amorphous In-Ga-Zn oxide (In:Ga:Zn = 5:1:3), O atom (of a hydroxyl; neighbours Ga at 1.97 Å (which has 4 O), In at 2.16 Å (5 O), Zn at 2.35 Å (5 O); H at 0.994 Å; 0.99 Å from the defect) at interstitial H (charge +1; as a hydroxyl; nearest metals Ga at 2.3 Å, In at 2.5 Å, Ga at 2.8 Å, In at 2.9 Å and Zn at 3.0 Å), 1 eV broadening, energy scale calibrated to ZnO's measured peak by r2SCAN with half a core hole (remark: not checked against measurements; a learned potential made the glass; includes a lasting rearrangement of the glass) => absolute height of the 1st of 2 peaks in the oxygen K-edge absorption spectrum 1.16 Mb, oxygen K-edge photoabsorption cross section at peak 2 of 2 1.19 Mb
HfZrO₄ (Pc, #7), Si–La complex (Si_{Hf}–La_{Zr}), polar orthorhombic phase, Hf and Zr in alternate (001) planes, charge 0, spin 1/2, about C1 symmetry, nucleus: La with 8 O at 2.31 to 2.72 Å, part of the defect, 4.41 Å from the atom with the most spin by PBEsol on HSE06 geometries (remark: a lower, rearranged state exists; the isotropic part lacks core polarization) => A_iso(¹³⁹La) -0.83 MHz, anisotropic HF constant b of ¹³⁹La (defined by A∥ = a + 2b) 0.54 MHz
CH₃ adsorbed on Al/Cu-terminated θ-CuAl₂(101) by rev-vdW-DF2 => shortest interfacial C–Al bond, adsorbate C to surface Al 2.00 Å, d_C–H of the adsorbed species 1.10 Å
gaseous SiEt(NMe2)2, name: bis(dimethylamido)(ethyl)silicon by binary-encounter-Bethe (BEB) theory on G0W0 levels//ωB97X-D3(BJ) (remark: this method missed its lab check) => σ_max (total electron-impact ionization) 27.4 Å²
clean β-Ga₂O₃(010) surface, C atom (in C2H5Zn; bonded to 3 H and C) of reacted ZnEt2 (split into C2H5Zn (on Ga and O) and C2H5 (on Ga)), surface concentration Γ = 0.73 nm⁻² by PBEsol ΔSCF on r2SCAN+rVV10 geometries (remark: not checked against measurements; the surface is metastable, as it has a lower form; other products may be lower) => shift in C 1s core-electron binding energy from that of C bonded to 3 H and C in gas-phase ZnEt2 0.14 eV
HfSiO4 (I41/amd), B on Si's site next to P on Si's site, charge 0, Cs symmetry by PBEsol at r2SCAN's lattice => mean separation of the defect's phosphorus atom from 4 neighbouring oxygen atoms 1.549 Å, mean separation of the defect's boron atom from 4 neighbouring oxygen atoms 1.512 Å
amorphous In-Ga-Zn-O (In:Ga:Zn = 3:2:1), O atom (neighbours Ga at 1.81 Å (which has 4 O), In at 2.14 Å (6 O), In at 2.21 Å (5 O); 3.12 Å from the defect) at an O vacancy (charge 0; the missing O was bonded to 1 In, 1 Ga and 2 Zn; nearest metals Ga at 1.7 Å, Zn at 2.0 Å, In at 2.4 Å, Zn at 2.5 Å and Ga at 3.2 Å) by r2SCAN with a full core hole (remark: such values missed their lab check; a learned potential made the glass) => O K-edge NEXAFS onset shift referenced to the same atom without the defect -0.63 eV, O K-edge absorption centroid shift relative to the same atom without the defect 0.18 eV
splitting of surface-bound CoCl₂ into surface-bound CoCl and Cl on the Co/Si-terminated (100) face of CoSi already carrying 3.4 N(CH₃)₂ adsorbates per square nanometer, 1.17 nm² surface supercell by rev-vdW-DF2 => Co-Cl bond length in the transition state (breaking bond) 2.82 Å, magnitude of the TS imaginary frequency with the slab atoms held fixed 83 1/cm, Bader charge on the adsorbate in the transition state (net) -1.15 e, E_ZPE(TS) − E_ZPE(IS) -0.02 eV
fluorinated bixbyite In2O3(111), with 3.4 F per nm², top In atom (originally bonded to 3 O and 3 F) carrying 3 OH (the surface has 3 F fewer), 1.78 nm² cell by r2SCAN+rVV10 => Bader charge on In 1.97 e, total net charge on the ligands (Bader) -2.03 e, outward atomic displacement of In 0.06 Å, length of the shortest bond between In and a surface atom 2.12 Å, remaining back-bond count of the In atom to the surface 3
V_O in a-In-Zn-O (In:Zn = 1:1), realization no. 3 of the 162-atom cell by r2SCAN (remark: a learned potential made the glass; not checked against measurements) => mean relative energy of all O-site configurations, each locally relaxed only, vs. the lowest-energy structure found, charge +2 1.34 eV
gallium zinc oxide (amorphous, 1 Ga per 2 Zn), O atom (neighbours Ga at 1.93 Å (which has 3 O), Zn at 1.94 Å (4 O), Zn at 1.99 Å (4 O), Zn at 2.04 Å (3 O); 2.41 Å from the defect) at an O vacancy holding two H (charge 0; as two H on metals; the missing O was bonded to 1 Ga and 3 Zn; nearest metals Ga at 1.7 Å, Zn at 2.2 Å, Zn at 2.4 Å, Zn at 2.5 Å and Zn at 3.3 Å) by r2SCAN (remark: such values missed their lab check; a learned potential made the glass; includes a lasting rearrangement of the glass) => C_Q(¹⁷O) -2.41 MHz, EFG tensor asymmetry 0.35
β-Si3N4(0001) with 6.0 NH2 and 6.0 NH per nm², band of the symmetric N-H stretch of NH2 bonded to Si (one mode per cell) at the reacting site after the step N-HfCl(NH2)2* + NH3 → N-Hf(NH2)3* + HCl (earlier: HfCl4 binds at N-H and loses Cl as HCl, then NH3 replaces the grafted group's Cl with NH2, releasing HCl (twice)), 1.5 nm² cell by PBEsol (remark: not checked against measurements; the product may have lower forms) => per-cell infrared absorption intensity for light polarized normal to the surface 2.1 km/mol
aqueous cleavage of the Si-Si bond of SiH-Si at a corner of a ten-atom cage cut from silicon and capped with H, as on a (111) face (a cluster model of silicon) by F⁻ with NH4⁺, microsolvated by 3 additional H2O, c(preassociated etchant) = 1 mol/L, direct path without an adduct by ωB97M-V/SMD//B3LYP-D4 (remark: this method missed its lab check) => free energy of the pre-reaction complex with respect to the isolated reactants at 25 °C 27.3 kJ/mol, free energy at 25 °C of the bond-cleaved intermediate with a new group on the centre, relative to the isolated reactants 92.0 kJ/mol, free energy of the Si–O bond-forming/H-transfer transition state TS2 at 25 °C relative to the reactants at infinite separation 109.9 kJ/mol, Gibbs free energy of the product complex relative to the separated reactants at 25 °C -2.1 kJ/mol
wurtzite GaN (P6₃mc, #186), Mn–As complex (Mn_{Ga}–As_{N}), charge -1, spin 5/2, about C3v symmetry, nucleus: As with 3 Ga at 2.25 Å and 1 Mn at 2.35 Å, part of the defect, 2.35 Å from the atom with the most spin by HSE06 (remark: the isotropic part lacks core polarization; in a test radical the isotropic part was over 25% off the all-electron value) => ⁷⁵As isotropic hyperfine coupling constant a_iso 37.4 MHz, axial hyperfine interaction parameter b for ⁷⁵As (where A∥ = a + 2b) 0.96 MHz
the gas-phase reaction Ru(acac)2(CO) + C6H5OH → RuH(OC6H5)(acac)2(CO), second reactant: a molecular model of a phenolic hydroxyl; surface modeled: an oxidised carbon mask, or a resist; acac: acetylacetonate by ωB97M-V//ωB97X-D3(BJ) (remark: not checked against measurements; the saddle lies below the product) => enthalpy of the singlet transition state relative to the separated reactants at 298 K 116.8 kJ/mol
wurtzite ZnO (P63mc), F on O's site next to Sn on Zn's site, in its lowest form at each charge by r2SCAN (remark: the pair may not be bound; not checked against measurements) => trace of the relaxation volume tensor for q = +3, E_F at the VBM 24.4 Å³, relaxation volume in charge state +3 with the Fermi level at the conduction band minimum 29.3 Å³, dE_f/dε_∥ ((001) biaxial strain, tension positive, charge state +3, E_F = E_VBM) -318 meV/%, formation energy change per unit tensile strain under [100] uniaxial stress, q = +3, E_F at the valence band maximum -84 meV/%
bare Ir(111), F atom (bonded to Ta, and to Ir of the surface; one of 2 alike) of intact adsorbed TaF5, coverage 0.98 per nm² by r2SCAN ΔSCF on r2SCAN+rVV10 geometries (remark: its lab check passed, but had no case like this) => E_B(F 1s) (E_F = 0, calibrated to one experimental line) 683.98 eV
amorphous In-Ga-Zn-O (In:Ga:Zn = 2:1:2), Ga atom (with a share of the trapped electrons; neighbours O at 1.94, 1.96 and 1.97 Å; nearest metal Zn at 2.61 Å; 1.34 Å from the defect) at an O vacancy (charge 0; the missing O was bonded to 2 Ga and 1 Zn; nearest metals Ga at 1.3 Å, Zn at 1.9 Å, Ga at 2.7 Å, Zn at 2.8 Å and In at 3.4 Å) by HSE06 on r2SCAN geometries (remark: such values missed their lab check; a learned potential made the glass; includes a lasting rearrangement of the glass) => NQCC C_Q for Ga-71 -23.9 MHz, EFG tensor asymmetry 0.12
tetragonal SrTiO3 (I4/mcm), Os on Ti's site, charge +2, spin 1, about C1 symmetry, nucleus: Sr with 12 O at 2.66 to 2.88 Å, 3.42 Å from the atom with the most spin, mean of 2 alike by HSE06 (remark: some of the distortion may be the host's own; the isotropic part lacks core polarization) => strontium-87 Fermi-contact hyperfine coupling -0.55 MHz, ⁸⁷Sr anisotropic hyperfine coupling b (A∥ = a + 2b) -0.12 MHz
amorphous In-Ga-Zn-O (In:Ga:Zn = 1:1:2), Ga atom (bonded to 4 O; 2.27 Å from the defect) at interstitial H (charge -1; as a hydroxyl; nearest metals Ga at 2.3 Å, Zn at 2.4 Å, In at 3.0 Å, Ga at 3.1 Å and In at 3.1 Å) by HSE06 on r2SCAN geometries (remark: such values missed their lab check; a learned potential made the glass; it may ionize in a larger cell; metals trap two of the electrons, and in HSE06 such forms are almost never as stable as charge +1) => NQCC C_Q for Ga-71 15.8 MHz
wurtzite Al₀.₆₇Sc₀.₃₃N(0001) sandwiched between short-circuited Ru(0001) electrodes, 8 cation planes thick, ordered alloy with zigzag chains of the rarer cation, hcp Ru strained to fit the film, abrupt single-domain model, with 1/3 N added for each outermost cation at its top interface, polarized away from the top interface, planes counted from the interface that the polarization points away from by r2SCAN+rVV10 (remark: not checked against measurements) => out-of-plane polar shift between the cation and anion sublattices at cation layer 1 0.47 Å, out-of-plane polar shift between the cation and anion sublattices at cation layer 2 0.49 Å, out-of-plane polar shift between the cation and anion sublattices at cation layer 3 0.49 Å, out-of-plane polar shift between the cation and anion sublattices at cation layer 4 0.50 Å, out-of-plane polar shift between the cation and anion sublattices at cation layer 5 0.50 Å, out-of-plane polar shift between the cation and anion sublattices at cation layer 6 0.49 Å
SiO₂/4H-SiC(11-20) interface, Si atom (bonded to 2 O at 1.76 to 1.79 Å, 1 C at 1.81 Å and 1 Si at 2.31 Å; 2.6 Å from the defect's centre; 0.8 Å into the amorphous SiO2 from the interface) at Si on C's site (charge +2; 0.3 Å into the 4H-SiC from the interface) in a stack by PBEsol ΔSCF on HSE06 geometries (remark: atoms' shifts narrowly missed their lab check; one small model of the interface; includes a wider rearrangement of the stack; atoms move off their sites; the frozen core made Si's shifts 12% too large in test molecules; includes this model's interface dipole) => screening contribution to the Si 2p binding-energy shift, referenced to the average peak position inside the 4H-SiC without the defect 0.32 eV
Nb_Te in free-standing monolayer 2H-MoTe₂ by rev-vdW-DF2 (remark: not checked against measurements) => neutral formation energy from bcc Nb and solid Te 3.27 eV
V_O defect in the interface region of SiO₂ on Si(111), interface 1, depth 4.5 Å into a-SiO₂, 2 silicon neighbors by TASK (remark: one site in one model; shallow levels aren't counted) => single stable charge state over the full range of E_F in the Si gap 0.00 e